Simulation summary

| Formula | Symmetry | System | Theory | Remark | Result |
|---|---|---|---|---|---|
| hexagonal lanthanum(III) oxide | P-3m1 | C(O) defect, μ_tot(q = +3) = 1 μB, μ_tot(q = +2) = 2 μB, q = +2 in a metastable atomic configuration | r2SCAN + one-dimensional multiphonon theory with HSE06 coupling | one charge is never the lowest (negative U); from an extrapolated curve; near or past the s-wave limit, so it only shows fast capture; such values missed their lab check badly, and real capture can be far faster | direct multiphonon capture cross-section at 300 K (electron capture at charge +3) 2.5e-13 cm² |
| reaction HF + SiF3(Ge(SiH3)3) → SiF4 + GeH(SiH3)3 in aqueous solution | - | 1 M undissociated species in pure water, implicit solvent only | PBE0-D3(BJ)/SMD//B3LYP-D4 | checked against only a few measurements; the continuum hydrates HF too weakly | Gibbs energy of reaction at 25 °C -90.8 kJ/mol |
| 2H-MoSe2 (P63/mmc) with a substitutional P_Se density of 6.7×10²⁰ cm⁻³ (2.08% of the Se sublattice) | - | layered bulk, neutral dopants in a periodic supercell, undoped r2SCAN+rVV10 lattice parameters, without SOC | HSE06 on r2SCAN+rVV10 geometries | this method missed its lab check | optical effective mass (undoped host with as many holes in rigid bands) 0.911 m_e; unscreened plasma energy (undoped host with as many holes in rigid bands) 1.01 eV |
| hydrogen-passivated Si(110) surface with one H per outermost Si atom | - | surface Si atom (bonded to H and 3 Si; 2.0 Å below the adsorbate-free surface's top heavy atom) beside intact adsorbed RuO4, 0.80 nm⁻² coverage | HSE06 ΔSCF on r2SCAN+rVV10 geometries | its lab check passed, but had no case like this; at best metastable, as a reacted form is lower; a bond of the surface opens | core-level Si 2p3/2 binding energy (from the vacuum level of the adsorbate-free surface, calibrated to one measured line) 104.25 eV; core-level Si 2p3/2 binding-energy shift (relative to the substrate's own line) 0.29 eV |
| Sr-doped monoclinic Hf0.5Zr0.5O2 (P21/c) with Sr on 3.12% of cation sites and charge-compensating vacancies on 1.56% of O sites | - | epitaxially strained to the (111) plane of the polar phase at +1% biaxial strain, in its own lowest-energy orientation, single Zr16Hf15SrO63 SQS | HSE06 on r2SCAN+rVV10 geometries | not checked against measurements | energy relative to the polar Pca21 film 36.2 meV per formula unit |
| SiH2F* → SiH2* + F* on Pt(111) | - | - | optB88-vdW//rev-vdW-DF2 | the same calculation in rev-vdW-DF2 missed its lab check; only an estimate, as no saddle converged; further bonds break past the saddle; the top lies below the separated reactants or products | activation barrier from the adsorbed reactant 0.90 eV |
| amorphous In-Ga-Zn-O (In:Ga:Zn = 1:1:4) | - | Zn atom (bonded to 5 O; 3.94 Å from the defect) at an O vacancy (charge 0; the missing O was bonded to 1 Ga and 2 Zn; nearest metals Ga at 1.5 Å, Zn at 1.7 Å, Zn at 2.2 Å, Zn at 3.1 Å and Zn at 3.2 Å) | HSE06 on r2SCAN geometries | such values missed their lab check; a learned potential made the glass | quadrupole coupling C_Q of ⁶⁷Zn -28.9 MHz |
| amorphous In-Ga-Zn-O (In:Ga:Zn = 1:4:1) | - | O atom (bonded to 1 In and 2 Ga; 3.98 Å from the defect) at interstitial H (charge -1; as H on metal; nearest metals Zn at 1.7 Å, In at 1.8 Å, Ga at 2.8 Å, Ga at 2.9 Å and Ga at 3.4 Å) | DFT-r2SCAN | such values missed their lab check; a learned potential made the glass; usually not the lowest form at this charge | quadrupole coupling C_Q of ¹⁷O 5.86 MHz; field-gradient asymmetry η 0.81 |
| HfSiO4 | I41/amd | Sb on Hf's site, net spin 1 μB at charge -2 and 0 μB at charge -3 | DFT-HSE06 | one charge is never the lowest (negative U); a lower electronic state was found; one vibration describes it poorly; such barriers missed their lab check, and real ones can be far lower | classical capture barrier from the configuration-coordinate curves (electron capture at charge -2) 0.53 eV; Marcus capture barrier (electron capture at charge -2) 0.21 eV; Marcus capture barrier (hole capture at charge -3) 2.23 eV |
| aqueous H2O2 oxidation of the Si-H bond of SiH2(NH2)-H, a model cluster for H-rich nitride or polysilazane | - | 3 additional explicit water molecules, 1 M etchant, stepwise oxidation | ωB97M-V/SMD//B3LYP-D4 | this method missed its lab check; probably too high, as this functional overestimates saddles with a long O-O bond | Gibbs energy of the second transition state relative to the separated reactants (H-O forms, Si-H breaks and O-O breaks, 25 °C) 77.1 kJ/mol |
| F⁻-induced Ge-Ge bond breaking in Ge(GeH3)(OH)2-GeH3 (a germanium cluster model) in water | - | 6 added explicit waters, c(etchant) = 1 mol/L, along the associative path | ωB97M-V/SMD//B3LYP-D4 | this method missed its lab check | Gibbs energy of the product complex relative to the separated reactants (25 °C) 33.9 kJ/mol |
| gallium(III) arsenide (GaAs) | - | Ga(As) defect, most favourable atomic arrangement for each defect charge | DFT-HSE06 | the spin is unsure | change in formation energy at a hydrostatic volume change of -1.5% (charge 0) 58 meV; change in formation energy at a hydrostatic volume change of +1.5% (charge 0) -63 meV; change in formation energy at +2% biaxial strain in the (001) plane in the most favourable orientation (charge 0) -137 meV; change in formation energy at -1% strain under uniaxial stress along [110] in the most favourable orientation (charge 0) -25 meV; change in formation energy at +1% strain under uniaxial stress along [110] in the most favourable orientation (charge 0) -49 meV |
| amorphous In-Ga-Zn-O (In:Ga:Zn = 2:3:1) | - | In atom (bonded to 6 O; 3.26 Å from the defect) at an O vacancy holding two H (charge 0; as two H on metals; the missing O was bonded to 1 In and 2 Ga; nearest metals Ga at 2.0 Å, In at 2.1 Å, Ga at 2.5 Å, In at 3.0 Å and Ga at 3.4 Å) | DFT-r2SCAN | such values missed their lab check, which had only other elements; a learned potential made the glass; the sign means little, as η is near 1 | quadrupole coupling C_Q of ¹¹⁵In 181 MHz; field-gradient asymmetry η 0.95 |
| zirconium disilicide (ZrSi2) | Cmcm | vacancy-mediated migration of Cu, on Zr's site, paired with a Zr vacancy, axes c < a < b, rich limits from the pure elements or spontaneous vacancy formation, competing phases ignored | DFT-r2SCAN | this method missed its lab check; diffusion in real samples may be far faster | activation energy of diffusion with equilibrium vacancies (Zr-rich) 6.43 eV; activation energy of diffusion with equilibrium vacancies (Si-rich) 4.84 eV |
| amorphous In-Ga-Zn-O (In:Ga:Zn = 5:1:3) | - | In atom (bonded to 5 O and 1 H; to 5 O without the defect; 1.94 Å from the defect) at an O vacancy holding two H (charge 0; as two H on metals; the missing O was bonded to 2 In and 2 Zn; nearest metals In at 2.1 Å, Zn at 2.3 Å, In at 2.4 Å, Zn at 2.6 Å and Zn at 3.7 Å) | DFT-r2SCAN | such values missed their lab check, which had only other elements; a learned potential made the glass | quadrupole coupling C_Q of ¹¹⁵In 191 MHz; field-gradient asymmetry η 0.51 |
| bare (-111) surface of monoclinic ZrO2 | - | N atom (bonded to 2 C and Si) of intact adsorbed SiH2(NEt2)2, 0.75 nm⁻² coverage | r2SCAN ΔSCF on r2SCAN+rVV10 geometries | its lab check passed, but had no case like this | core-level N 1s binding energy (from the vacuum level of the adsorbate-free surface, calibrated to one measured line) 403.05 eV |
| metathesis reaction WH(O)F3 + AlH3 → WH2(O)F2 + AlH2F in the gas phase | - | - | r2SCAN-D4//ωB97X-D3(BJ) (ωB97X-V for some structures) | not checked against measurements; the saddle lies below the separated products | activation enthalpy at 298 K (from separated reactants, singlet path) -84.9 kJ/mol |
| titanium silicocarbide (Ti3SiC2) | P63/mmc | Fe(Ti) defect, most stable of the symmetry-inequivalent sites | RPBE on r2SCAN geometries | not checked against measurements | solution energy (against bulk Fe and bulk Ti) 2.32 eV |
| fcc Rh Σ3(112)[1-10] symmetrical tilt grain boundary with Co solute | - | solute swapped for a Rh atom 3.6 Å from the plane of the boundary, one per 0.71 nm² of boundary area | DFT-r2SCAN | this method missed its lab check | segregation energy from a substitutional site in bulk Rh (negative if bound) -0.05 eV |
| 4H-polytype SiC(0001) carrying one H on every surface Si atom | - | reaction Si-H* + AlMe3 → Si-AlMe2* + CH4 (ligand exchange on a hydrogen-ended surface), calculated in a cell of 0.98 square nanometers | HSE06-D3(BJ)//r2SCAN+rVV10 with a ωB97M-V cluster correction | not checked against measurements; on the hexagonally stacked one of this polytype's two terraces | adsorption energy before reaction (negative if bound) -0.50 eV; reaction energy (from the separated reactants to the separated products) -0.30 eV; reaction energy (from the separated reactants to the adsorbed products, before desorption) -0.47 eV; desorption energy of the gaseous product 0.16 eV |
| ceria (CeO2) | Fm-3m | vacancy of O, net spin 0 μB at charge +2 and 1 μB at charge +1 | DD-r2SCAN | from an extrapolated curve; such values missed their lab check | relaxation energy (charge +1, from the geometry of charge +2) 0.50 eV; Huang Rhys factor (charge +1, from the geometry of charge +2) 9.5 |
| Te-doped InN (P63mc, 6.25% of N sites substituted, 2.0×10²¹ cm⁻³) | - | periodically doped with neutral impurities, r2SCAN cell parameters from before doping, excluding SOC | LAK on r2SCAN geometries | the same calculation in HSE06 missed its lab check | calculated change in the band gap on doping (between the host-like band edges) -0.246 eV |
| titanium mononitride (TiN) | Fm-3m | vacancy-mediated migration of Rh, substituting for Ti, as a complex with a vacant Ti site | RPBE on r2SCAN geometries | not checked against measurements | solute-vacancy binding energy (positive if they attract) 0.31 eV |
| clean Pd(111) surface | - | surface Pd atom (bonded to 9 Pd, and to O of the adsorbate; 0.1 Å above the adsorbate-free surface's top heavy atom) beside intact adsorbed acetic acid, 0.95 nm⁻² coverage | r2SCAN ΔSCF on r2SCAN+rVV10 geometries | - | core-level Pd 3d5/2 binding energy (from the Fermi level, calibrated to one measured line) 335.08 eV; core-level Pd 3d5/2 binding-energy shift (relative to the substrate's own line) 0.00 eV; initial-state part of the Pd 3d5/2 shift (relative to the substrate's own line) 0.02 eV; final-state (screening) part of the Pd 3d5/2 shift (relative to the substrate's own line) -0.02 eV |
| first transition state in the aqueous oxidation of the Ge-Ge bond of Ge(OH)3-GeH3 (a cluster model of germanium) by H2O2 with HCl | - | 3 further explicit waters, etchant at 1 mol/L, its parts already together, multistep oxidation; at this point: Ge-Cl forms and Ge-Ge breaks | ωB97M-V/SMD//B3LYP-D4 | - | Ge-Ge Wiberg bond order (bond to the leaving group) 0.71; intrinsic atomic orbital charge on the central Ge 1.20 e; intrinsic atomic orbital charge on the leaving Ge 0.41 e |
| gaseous AlMe3(OH2) | - | name: aquatrimethylaluminium | binary-encounter-Bethe (BEB) theory on G0W0 levels//ωB97X-D3(BJ) | not checked against measurements | total electron-impact ionization cross section at 10 eV 0.153 Å²; total electron-impact ionization cross section at 12 eV 0.812 Å²; total electron-impact ionization cross section at 15 eV 2.77 Å²; total electron-impact ionization cross section at 20 eV 6.53 Å²; total electron-impact ionization cross section at 30 eV 11.7 Å²; total electron-impact ionization cross section at 50 eV 15.5 Å² |
| monoclinic HfO2 | P21/c | W on Hf's site next to a vacancy of O, charge +2, spin 1, on the O site with 3 Hf at a mean 2.08 Å, about C1 symmetry, nucleus: O with 1 W at 1.93 Å and 2 Hf at 2.12 to 2.22 Å, 1.93 Å from the atom with the most spin | DFT-HSE06 | - | net p spin on the atom (in its PAW sphere) 0.002 electrons |
| O-site F dopant in amorphous InGaZnO (In/Ga/Zn = 3/1/2) | - | - | DD-PBE0 | a learned potential made the glass; not checked against measurements; some sites trap no further electrons; some of its traps are shallow in r2SCAN, and may ionise in a larger cell | standard deviation over sites of the transition level (+1/-1) 0.40 eV |
| N vacancy near the interface of SiO2 on Si3N4 (model 2) | - | layer: amorphous Si3N4, distance from interface 2: 1.2 Å, bonded atoms: 3 Si | HISS | one site in one model; the defect moves or rebonds away from this site; the same calculation in HSE06 missed its lab check | transition level above valence band of amorphous Si3N4 (+1/-1) 2.68 eV |
| Si2Cl6* dissociation to SiCl2SiCl3* + Cl* on the (111) face of Si-terminated CoSi2 carrying 0.7 diisopropyl-diazabutadiene per nm² | - | 1.49 nm² cell, iPr-dad: 1,4-diisopropyl-1,4-diazabutadiene | RPBE//rev-vdW-DF2 | the reactant is unbound in this method, so this means little | activation barrier from the adsorbed reactant 1.61 eV |
| bare Ni(111) surface | - | ordered monolayer of the sulfonic acid C12H26O3S (R-SO3H → RSO3* + ½ H2, R = dodecyl) | BEEF-vdW on rev-vdW-DF2 geometries | this kind of calculation missed its lab check | packing density with the lowest energy per molecule (out of 3.21, 3.85 and 4.81) 4.81 molecules/nm² |
| rocksalt-structured Zn0.67Mg0.33O with substitutional Ca at a cation fraction of 16.7% | - | no applied stress, one SQS realization with cell contents Zn24Mg16Ca8O48 | DFT-r2SCAN | the same calculation in HSE06 missed its lab check | calculated band gap (counting any defect levels) 2.7 eV |